First-principles data

MoₓGe₁₋ₓO₂ (x = 0.5) in P4₂/mnm, random substitutional alloy by HSE06 => theoretical band-gap energy 0.88 eV
Fe₂TiO₅ in C2/c by r2SCAN+U => theoretical band-gap energy 2.49 eV [experimental value: Fe2TiO5 (pseudobrookite, Cmcm): band gap 2.3 eV (single crystal, approximate value)]